DFT results

- ZrSn3Se8 (P-1), iodine atom occupying a selenium lattice site (I_{Se}) (site 1 of 4), sublattice concentration 1/16: HSE06 theoretical E_LUMO − E_HOMO 0.000 eV
- Cs2NaMnH6 (P-3m1), neutral hydrogen vacancy (V_{H}), 30-atom supercell: PBEsol total spin magnetic moment of the cell 7 μ_B, largest local magnetic moment (spin contribution) 2.267 μ_B
- LaZnF5 (C2/c), neutral zinc vacancy (V_{Zn}), relative to the pure elements, supercell of 28 atoms: SevenNet-0 (machine-learned potential) energy of formation 7.74 eV
- Y8Ge5Te (I-4), neutral antisite yttrium on the germanium sublattice (Y_{Ge}) (site 1 of 2), relative to the pure elements, supercell of 28 atoms: rev-vdW-DF2 (remark: doubtful: it includes the strain energy of another functional's geometry) energy of formation 4.26 eV
- Y8Sb3Te4 (C2/m): HSEsol mean density of states in a window of roughly ±0.4 eV centred on EF 0.377 states/eV per atom
- beta-WB, (100) surface plane, slab thickness = 9.5 Å: TM mean density of states in a window of roughly ±0.2 eV centred on EF 0.436 states/eV per atom
- Au3Cu (Pm-3m), Ge substituting for Cu, 1 in 8: LDA mean density of states in a window of roughly ±0.4 eV centred on EF 0.330 states/eV per atom
- Bi2SeO6 (Ccce), (110) surface plane, slab thickness = 8.0 Å: HISS+SOC theoretical E_gap 4.22 eV
- MnPt3O6 (Cmmm), neutral platinum vacancy (V_{Pt}) (6-fold site), 30-atom supercell: HISS (remark: not the ground state; doubtful: the result may have an error that comes from the set-up or the analysis) largest local magnetic moment (spin contribution) 3.887 μ_B
- Mo2SiGe3 (Cm), neutral Ge vacancy (next to 5 Ge and 5 Mo), 36-atom cell: r2SCAN+SOC mean density of states in a window of roughly ±0.4 eV centred on EF 0.356 states/eV per atom
- InGaAl2O6 (R-3), neutral aluminum self-interstitial (Al_{i}), 40-atom supercell: PBEsol theoretical largest eigenvalue gap in the neighborhood of the Fermi level 2.228 eV, theoretical E_LUMO − E_HOMO 0.000 eV
- ScGaAl4N6 (P3m1), P substituting for N (site 2 of 6), 1 in 24: B1WC theoretical largest eigenvalue gap in the neighborhood of the Fermi level 3.118 eV, theoretical E_LUMO − E_HOMO 3.118 eV
- NaSnBr3, Cl substituting for Br (next to 3 Na and 3 Sn) in a sheet, 1 in 12: r2SCAN+D3(BJ)+SOC CBM depth below vacuum 3.84 eV
- Cd4ZnSTe2Se2 (C2): PET-MAD-S 1.6 (machine-learned potential) isotropic shear modulus μ (Hill approximation) 16.62 GPa, E_VRH 44.60 GPa, highest Gamma-point phonon wavenumber of the calculated cell 267.1 cm⁻¹, enthalpy of mixing ΔH_mix from the Imm2 end members Cd4ZnSTe4 and Cd4ZnSSe4 7.988 meV atom⁻¹, Poisson's ratio (Hill) 0.341, aggregate compressional wave velocity VP 3.555 km s⁻¹
- RuCoNiAl, (100) film, about 7 Å thick, with Pt for the outermost Al: HSE12s theoretical E_gap 0.00 eV
- Ag12Zn3Al (P4/mmm), neutral C interstitial, 32-atom cell, from the pure elements: r2SCAN energy of formation 3.19 eV
- CsCl-type RuSi (Pm-3m), Ca substituting for Ru, 1 in 16: HSEsol mean density of states in a window of roughly ±0.4 eV centred on EF 0.151 states/eV per atom
- TiNb2TaC4 (P4/mmm), tungsten atom occupying a titanium lattice site (W_{Ti}), W doping level: 12.5%: HSE06 mean density of states in a window of roughly ±0.4 eV centred on EF 0.272 states/eV per atom
- TiAu2Zn2 (Cmcm): r2SCAN a-axis length 4.224 Å, lattice constant b 17.38 Å, lattice constant c 4.319 Å, ρ 12.00 g/cm3, avg. NN distance rNN 2.688 Å, shortest nearest-neighbor distance 2.678 Å
- Mo2IrNiGe2 (P-4m2): MACE-MPA-0 (machine-learned potential) (remark: doubtful: the cell is unstable against strain in DFT) bulk modulus B 207 GPa
- Cd4HgSSe4 (Imm2), (100) surface plane, slab thickness = 8.6 Å: HSE06 theoretical min. direct gap 2.000 eV
- Ba4SrZn5 (P4/mmm), (110) surface plane, slab thickness = 5.6 Å: r2SCAN mean density of states in a window of roughly ±0.2 eV centred on EF 1.043 states/eV per atom
- Pb4S3Se (Pmmm), neutral S-on-Se antisite, 32-atom cell: DD-r2SCANH theoretical largest eigenvalue gap in the neighborhood of the Fermi level 0.844 eV, theoretical E_LUMO − E_HOMO 0.844 eV
- Ca2RuIr3Si4 (P-4m2), Y substituting for Ca, 1 in 8: r2SCAN ΔE_sub -0.89 eV